First-principles data

Q: What does WC give for orthorhombic LiHTe [#26]?
A: The calculated smallest direct gap is 1.799 eV.

Q: What does WC give for Bi2ScS4Cl [C2/m] (at 1.5 GPa)?
A: The calculated smallest direct gap is 1.968 eV.